DFT results

When KHAs2O6 (C2) is calculated with HSE06, the energy of formation is -1.26 eV per atom.
When cubic Fe4PrY (F-43m, #216) is calculated with r²SCAN, the energy of formation is 0.13 eV per atom.
When CsV(CO3)2 (R-3) is calculated with r²SCAN, the energy of formation is -1.91 eV per atom.
We ran r2SCAN+U on rhombohedral O7ThV2 (R-3m, #166) and found that its energy of formation is -2.91 eV per atom.